At the harmonic transition-state theory on rev-vdW-DF2 level, CH3CH2OH* dissociation to CH3CH2O* + H* on PF3/Ru(0001) with 2.9 PF3 species/nm² (cell cross-section 1.02 nm^2) (remark: this method missed its lab check on clean surfaces' barriers) shows a log10 of the forward rate constant in s⁻¹ (200 °C) of 6.9, a log10 of the forward rate constant in s⁻¹ (300 °C) of 8.0, a log10 of the forward rate constant in s⁻¹ (400 °C) of 8.8 and a log10 of the backward rate constant in s⁻¹ (300 °C, per site at unit coverages) of 2.2.
At the rev-vdW-DF2 level, the reaction Mo((CH3)3CN)2(N(CH3)2)2* → Mo(CH3C(CH2)(CH3)N)((CH3)3CN)(N(CH3)2)2* + H* on Si-terminated tetragonal MoSi2(112) precovered with 19.4 Mo per nm² (cell cross-section 1.65 nm^2) (remark: this method missed its lab check on clean surfaces' barriers) shows an energy of the transition state relative to the gas-phase reactant of -5.48 eV.
According to optB88-vdW on rev-vdW-DF2 geometries, an ordered monolayer of the phosphonic acid C12H11O3P (R-PO(OH)2 → RPO3H* + H*, R = biphenyl-4-yl, H* on a surface anion) on bare (10-10)-oriented AlN surface (remark: this kind of calculation missed its lab check; at one density or more, protons moved, so the layer isn't quite the equation's product; at one density or more, the molecules pull a cation off the surface, and may etch it) has a packing density with the lowest energy per molecule (out of 2.59, 3.24 and 4.32) of 3.24 molecules/nm².
At the PBE0-D3(BJ) on r2SCAN+rVV10 geometries level, the reaction Y-O + H2 → Y-H + H-O of one molecule with one Y-O bond in Y2O3 with an amorphous structure (for a single typical 2.29 Å bond, target Y 6-fold coordinated by O, leaving O 4-fold by Y at 99°, 114° and 120° to the bond) (remark: the same calculation in r2SCAN+rVV10 missed its lab check on reaction energies; a learned potential made the glass; other bonds change too; the search is unsure in glasses with a metal; the molecule splits at another bond first; the attacked bond doesn't fully break) shows a reaction energy (from the free gas and the empty glass, negative if favourable) of 0.93 eV.
At the binary-encounter-Bethe (BEB) theory on G0W0 levels//ωB97X-D3(BJ) level, gaseous MnCl(CO)4 (name: tetracarbonylchloromanganese) (remark: not checked against measurements) shows a total electron-impact ionization cross section at 10 eV of 0.188 Å², a total electron-impact ionization cross section at 12 eV of 0.827 Å², a total electron-impact ionization cross section at 15 eV of 2.18 Å², a total electron-impact ionization cross section at 20 eV of 5.28 Å², a total electron-impact ionization cross section at 30 eV of 11.1 Å² and a total electron-impact ionization cross section at 50 eV of 16.5 Å².
At the DFT-r2SCAN level, an In atom (bonded to 5 O; 3.57 Å from the defect) at interstitial H (charge +1; as a hydroxyl; nearest metals In at 2.5 Å, In at 2.6 Å, In at 2.6 Å, In at 2.8 Å and In at 3.1 Å) in amorphous 10:1:1 indium-gallium-zinc oxide (remark: not checked against measurements; a learned potential made the glass; includes a lasting rearrangement of the glass; without the cell's charged background, about 0.2 eV higher per unit of positive charge; with the core hole its sign may differ) shows an initial-state In 1s binding-energy shift (relative to its element's mean in the defect-free film) of -0.10 eV and an initial-state In 1s binding-energy shift (relative to the same atom without the defect) of -0.07 eV.
At the DFT-PBEsol level, an adsorbed Ir monomer at a type-B step (triangular microfacet) on Re(0001) (remark: the same calculation in r2SCAN+rVV10 missed its lab check on barriers) shows a hopping barrier on the upper terrace of 0.645 eV, a hopping barrier along the step's foot of 0.830 eV, a barrier for descending the step by a hop, from its upper edge of 0.507 eV, a Ehrlich-Schwoebel barrier by a hop (descent saddle less terrace saddle) of -0.006 eV, a barrier for descending the step by exchange, from its upper edge of 0.556 eV and a Ehrlich-Schwoebel barrier by exchange (descent saddle less terrace saddle) of 0.044 eV.
At the HSE06 on r2SCAN geometries level, an In atom (bonded to 5 O; to 6 O without the defect; 2.09 Å from the defect) at an O vacancy with one H 2.8 Å away (charge -1; as H on metal; the missing O was bonded to 2 In, 1 Ga and 1 Zn; the metals nearest to the vacant site are In at 1.5 Å, In at 2.1 Å, Zn at 2.2 Å, Ga at 2.2 Å and Ga at 3.4 Å) in amorphous 3:1:2 indium-gallium-zinc oxide (remark: such values missed their lab check, which had only other elements; a learned potential made the glass; metals trap two of the electrons, and in HSE06 such forms are almost never as stable as charge +1) shows a quadrupole coupling C_Q of ¹¹⁵In of 178 MHz.
According to r2SCAN+rVV10, a loss peak (mostly the umbrella of CH3 bonded to Si) in the infrared difference spectrum (after less before, reacting groups only, field normal to the surface, 20 cm-1 line width) of the step O-SiMe3* + AlMe3 → O-AlMe2* + SiMe4 (earlier: SiMe3(NMe2) binds at O-H and loses NMe2 as HNMe2) on hydroxylated α-Al2O3(0001), with 15.3 bridging OH per nm² (1.4 nm² cell) (remark: such values missed their lab check in r2SCAN+rVV10; the product may have lower forms) has a harmonic wavenumber of 1249 cm-1.
At the ωB97M-V/SMD//B3LYP-D4 level, the aqueous oxidation of the Ge-H bond of Ge(SiH3)3-H (a cluster model of SiGe) by H2SO5 (3 further explicit waters, etchant at 1 mol/L, its parts already together, one-step oxidation) (remark: this method missed its lab check; probably too high, as this functional overestimates saddles with a long O-O bond) shows an electronic energy of the transition state relative to the separated reactants (Ge-O forms, H-O forms, Ge-H breaks, O-O breaks and 2 H transfers) of 85.4 kJ/mol.
According to r2SCAN-D4/SMD//B3LYP-D4, H3PO4 attack on a Zr(OH)3-OZr(OH)3 cluster representing ZrO2 with Zr–O bond rupture in aqueous medium (4 added explicit waters, c(etchant) = 1 mol/L, via initial addition of the new group to the metal) (remark: this method missed its lab check; includes the metal's uptake of water; the metal may hold too few waters; forms with a further bridge, which can be much lower, were left out) has a Gibbs energy of the reactant complex relative to the separated reactants (25 °C) of -116.3 kJ/mol, a Gibbs energy of the first transition state relative to the separated reactants (Zr-O forms, 25 °C) of -87.1 kJ/mol, a Gibbs energy of the first intermediate relative to the separated reactants (with the bond whole and a new group other than water on the metal, 25 °C) of -125.1 kJ/mol, a Gibbs energy of the second intermediate relative to the separated reactants (with the bond whole and a new group other than water on the metal, 25 °C) of -101.4 kJ/mol, a Gibbs energy of the third transition state relative to the separated reactants (Zr-O breaks, 25 °C) of -75.6 kJ/mol and a Gibbs energy of the product complex relative to the separated reactants (25 °C) of -107.5 kJ/mol.
At the r2SCAN ΔSCF on HSE06 geometries level, a Ga atom (bonded to 4 O at 1.92 to 2.09 Å and 1 Zn at 2.56 Å; 1.6 Å from the defect's centre; 5.4 Å into the amorphous InGa3Zn2O8 from the interface) at an O vacancy (charge 0; 6.5 Å into the amorphous InGa3Zn2O8 from the interface) in a stack of Al2O3 on InGa3Zn2O8 (both amorphous) (remark: atoms' shifts narrowly missed their lab check; one small model of the interface) shows a core-level Ga 2p binding-energy shift (relative to the mean line inside the amorphous InGa3Zn2O8 without the defect) of -0.63 eV.
At the B3LYP-D4/C-PCM level, the first intermediate in the aqueous cleavage of the B-N bond of B(NH2)2-NHB(NH2)2 (a cluster model of boron nitride) by H3PO4 (3 further explicit waters, etchant at 1 mol/L, associative path; at this point: adduct) shows a B-N distance (bond to the leaving group) of 1.498 Å, a B-O distance (new bond) of 1.430 Å and an angle between the new bond and the bond to the leaving group of 111 degrees.
At the RPBE//r2SCAN+rVV10 level, the reaction O-H* + O-AlMeCl* → (O)2AlCl* + CH4 (later ligand exchange; following O-H* + AlMe2Cl → O-AlMeCl* + CH4; the grafted Al is bonded to one O and two OH of the surface) on a-Ta2O5 with 4.7 OH/nm² (periodic surface cell, 1.27 nm²) (remark: not checked against measurements; one patch of a glass that a learned potential made) shows a reaction energy (to the separated products) of -0.63 eV, a reaction energy (to the separated products, at the best site found) of -0.89 eV, a reaction energy (to the adsorbed products, before desorption) of -0.54 eV and a desorption energy of the gaseous product of -0.10 eV.
According to HSE06 on r2SCAN geometries, a Zn atom (with a share of the trapped electrons; neighbours O at 1.95, 2.02 and 2.02 Å; nearest metal In at 2.55 Å; 4.16 Å from the defect) at interstitial H (charge -1; as a hydroxyl; nearest metals Zn at 2.4 Å, Zn at 2.4 Å, Zn at 2.7 Å, Zn at 2.7 Å and Zn at 3.0 Å) in amorphous In-Zn oxide (In:Zn = 1:5) (remark: such values missed their lab check; a learned potential made the glass; it may ionize in a larger cell; metals trap two of the electrons, and in HSE06 such forms are almost never as stable as charge +1; includes a lasting rearrangement of the glass) has a quadrupole coupling C_Q of ⁶⁷Zn of 21.9 MHz and a field-gradient asymmetry η of 0.18.
At the r2SCAN+rVV10 level, the etch step (*Si)GeH3 + *Ge-H → *Si + *Ge + GeH4(g) (GeH4 leaving, with a neighbour's H; once the site has reacted with 2 H2) on Si0.5Ge0.5(100)-(2×1), with one H on each dimer atom (at the Ge that starts bonded to H at 1.53, H at 1.53, H at 1.54 and Si at 2.40 Å, whose 2.40 Å bond breaks, 1.22 nm² cell) (remark: may include the relief of strain in an etched pit; one random arrangement of the alloy) shows a change in the cell's outward dipole (after the step, with any gaseous product gone, from the surface before the step) of -0.02 e Å.
According to B3LYP-D4/C-PCM, the first reaction intermediate formed when the HF2⁻ ion cleaves the Hf-O bond of HfF3-OHf(OH)3 (a model cluster for HfO2) in aqueous solution (3 further explicit waters, etchant at 1 mol/L, a path on which the metal first binds the new group; at this point: with the bond whole and a new group other than water on the metal) has a Hf-O distance (bond to the leaving group) of 2.152 Å.
At the RPBE//r2SCAN+rVV10 level, the etch step (*Ge)GeH2(OH) + HCl(g) → *GeH + GeH2Cl(OH)(g) (HCl breaking the last Ge-Ge back bond) on Ge(111), with one H on each top Ge atom (1.25 nm² cell) (remark: not checked against measurements) shows an adsorption energy before reaction (negative if bound) of -0.12 eV, a reaction energy (from the separated reactants to the separated products) of -0.43 eV, a reaction energy (from the separated reactants to the adsorbed products, before desorption) of -0.26 eV and a desorption energy of the gaseous product of -0.17 eV.
According to r2SCAN+rVV10, the band of the antisymmetric C-H stretch of CH3 bonded to Ga (4 modes per cell) at the reacting site after the step Ga(CH3)3(g) → Ga(CH3)2* + CH3* (at two bonded surface atoms (bare Si and bare Si)) on otherwise H-saturated Si(110) surface (supercell cross-section 1.3 nm²) (remark: the product may have lower forms) has a harmonic wavenumber of the band's lowest mode of 3079 cm-1, a harmonic wavenumber of the band's highest mode of 3129 cm-1, a harmonic wavenumber (as seen by a field normal to the surface) of 3109 cm-1 and a harmonic wavenumber (as seen by a field parallel to the surface) of 3096 cm-1.
According to r2SCAN+rVV10, the etch step HCl(g) → Cl (on 3 Ti) + H (on 3 Ti) (HCl breaking its H-Cl bond) on Ti-terminated TiN(111) surface, free of adsorbates (0.93 nm^2 surface supercell) (remark: its electronic state is in doubt; r2SCAN+rVV10's magnetism here may be an artefact) has a zero-point correction to the reaction energy (from the separated reactants to the product) of 0.06 eV.
At the PBEsol on rescaled r2SCAN geometries level, C bound to the N vacancy in Ta4N3 [I4/mmm] (lowest-energy N site) (remark: not checked against measurements) shows a log10 of the vacancies per host atom needed to trap half of the C (100 °C) of -8.8, a log10 of the vacancies per host atom needed to trap half of the C (400 °C) of -5.2 and a log10 of the vacancies per host atom needed to trap half of the C (800 °C) of -3.6.
According to rev-vdW-DF2//r2SCAN+rVV10, the etch step PF3(g) → F (on 1 Ga) + PF2 (on 1 Ga and 1 N), with the surface's Ga-N formed, and Ga-N parted (PF3 breaking its P-F bond) on bare GaN(10-10) (0.99 nm² cell) (remark: not checked against measurements; the path starts from an adduct; the saddle covers only a later part of the step) has an activation barrier (from the adsorbed state) of 0.04 eV, a transition-state energy (relative to the separated reactants) of -0.45 eV and an overall barrier (largest rise from any state to a later one) of 0.04 eV.
According to r2SCAN+rVV10, the reaction O-ZrCl3* + H2O → O-ZrCl2(OH)* + HCl (co-reactant's ligand exchange; following O-H* + ZrCl4 → O-ZrCl3* + HCl; the grafted Zr is bonded to two O and one OH of the surface) on hydroxylated monoclinic HfO2(-111), with 2.3 terminal OH and 2.3 bridging OH per nm² (1.31 nm² cell) has a calculated gap of the thin slab with its surface states (before the step) of 4.74 eV and a calculated gap of the thin slab with its surface states (after the step, with any gaseous product gone) of 4.78 eV.
At the r2SCAN+rVV10 level, the reaction Si-O + NH3 → Si-NH2 + H-O of one molecule with one Si-O bond in CaMgSi2O6 with an amorphous structure (at one 1.62 Å bond picked for a low transition state, with the attacked Si bonded to 4 O, and the leaving O to 1 Si, 2 Mg and 1 Ca at angles of 77°, 96° and 147° to the bond, with the molecule beside it, before it reacts) (remark: a learned potential made the glass; other bonds change too) shows a distance from the attacked Si to the leaving O of 1.63 Å, a distance from the attacked Si to the molecule's N of 3.10 Å, a distance from the molecule's N to the transferred H of 1.03 Å and a distance from the leaving O to the transferred H of 2.50 Å.
At the ωB97M-V/SMD//B3LYP-D4 level, the aqueous cleavage of the Si-Si bond of SiH2(OH)-Si(SiH3)2GeH3 (a cluster model of SiGe) by HF2⁻ (3 further explicit waters, etchant at 1 mol/L, associative path) (remark: this method missed its lab check; no saddle was found, so a constrained structure stands in for it) shows a Gibbs energy of the first transition state relative to the separated reactants (Si-F forms, 25 °C) of 54.4 kJ/mol and a Gibbs energy of the second transition state relative to the separated reactants (Si-Si breaks, 25 °C) of 33.2 kJ/mol.
At the DFT-HSE06 level, C_La in hexagonal lanthanum sesquioxide (net spin moment: 1 μB for charge 0, 0 μB for charge -1, metastable defect configuration for charge 0) (remark: it has rearranged away from the named sites; one charge is never the lowest (negative U)) shows a transition level above valence band (0/-1) of 2.63 eV and a transition level below conduction band (0/-1) of 2.61 eV.
At the r2SCAN+rVV10 + harmonic transition-state theory on rescaled r2SCAN geometries and vibrations level, interstitial oxygen (O_i) diffusion in NbSi2 (niobium disilicide) [P6222] (along the fastest diffusion direction, in the (001) plane) (remark: not checked against measurements; reaching this path from the most stable site may cost more) shows a log10 of the diffusivity in m²/s (100 °C) of -14.4, a log10 of the diffusivity in m²/s (400 °C) of -11.1, a log10 of the diffusivity in m²/s (800 °C) of -9.5, an activation energy of diffusion (Arrhenius slope at 400 °C) of 0.56 eV and a log10 of the diffusion prefactor D0 in m²/s (400 °C) of -6.9.
According to r2SCAN+rVV10//rev-vdW-DF2, C2H6 adsorbed on Rh(100) (remark: the same calculation in rev-vdW-DF2 missed its lab check on binding energies) has a harmonic free energy of adsorption at 10 Pa (200 °C) of 0.53 eV, a harmonic free energy of adsorption at 10 Pa (300 °C) of 0.73 eV and a harmonic free energy of adsorption at 10 Pa (400 °C) of 0.92 eV.
At the DFT-r2SCAN level, an O atom (bonded to 2 In and 2 Ga; 3.75 Å from the defect) at an O vacancy holding one H (charge -1; as H on metal; the missing O was bonded to 1 In and 2 Ga; nearest metals In at 1.8 Å, Ga at 1.8 Å, Ga at 2.4 Å, Zn at 2.8 Å and In at 2.9 Å) in amorphous In-Ga-Zn oxide (In:Ga:Zn = 2:3:1) (remark: not checked against measurements; a learned potential made the glass; metals trap two of the electrons, and in HSE06 such forms are almost never as stable as charge +1; without the cell's charged background, about 0.2 eV higher per unit of positive charge; with the core hole its sign may differ) shows an initial-state O 1s binding-energy shift (relative to its element's mean in the defect-free film) of 0.66 eV and an initial-state O 1s binding-energy shift (relative to the same atom without the defect) of -0.10 eV.
According to ωB97M-V without VV10//ωB97X-D3(BJ), gaseous BMe2(CH2SiMe3) (name: dimethyl(trimethylsilylmethyl)borane) (remark: not checked against measurements) has a mean static electronic polarizability of 17.1 Å³.
According to PBEsol ΔSCF on r2SCAN+rVV10 geometries, a surface Zn atom (bonded to H and 3 O; 0.3 Å above the adsorbate-free surface's top heavy atom) beside reacted GeH4 (split into GeH3 (on O) and H (on Zn)) on clean (10-10) surface of wurtzite ZnO (θ = 0.75 nm⁻²) (remark: its lab check passed, but had no case like this; its calibration, in a metal, may not carry over; other products may be lower) has a core-level Zn 2p3/2 binding energy (from the vacuum level of the adsorbate-free surface, calibrated to one measured line) of 1026.45 eV.
According to DD-PBE0 on r2SCAN geometries, an extra Rh atom in amorphous Ta2O5 (charge +2, mean over cells) (remark: not checked against measurements; a learned potential made the glass) has a barrier to migrate 10 Å from its lowest site of 1.82 eV.